Compound & Symmetry & System & Functional & Remark & E_form [eV] \\
\hline
monoclinic In5GaAs5Sb & #8 & point defect Li(i)⁰, 36-atom cell, chemical potentials of the pure elements & r²SCAN+rVV10 & doubtful: it includes the strain energy of another functional's geometry & -0.30 \\
tetragonal MoPd6Zn & #123 & point defect V(Mo)⁰, 32-atom cell, chemical potentials of the pure elements & PBEsol & - & 1.52 \\
Ni5GaBi & P4/mmm & neutral Bi-on-Ni antisite (12-fold site), 28-atom cell, from the pure elements & SOGGA & - & 3.28 \\
orthorhombic CdZn2S3 & #44 & point defect Zn(Cd)⁰, 30-atom cell, chemical potentials of the pure elements & vdW-DF3-opt2 & doubtful: it includes the strain energy of another functional's geometry & -0.35 \\
Mg2Cd2SeTe3 & R3m & neutral Se interstitial, 32-atom cell, from the pure elements & r²SCAN & - & 1.20 \\
orthorhombic Si6C5Ge & #21 & point defect C(i)⁰, 72-atom cell, chemical potentials of the pure elements & HSE06 & doubtful: it includes the strain energy of another functional's geometry & 4.27 \\
Y3SeS2 & P-3m1 & neutral Y vacancy (next to 6 S), 24-atom cell, from the pure elements & LDA & doubtful: it includes the strain energy of another functional's geometry & 2.06 \\
monoclinic AgRhF4 & #14 & point defect V(Rh)⁰, 24-atom cell, chemical potentials of the pure elements & SevenNet-l3i5 (machine-learned potential) & - & 2.33 \\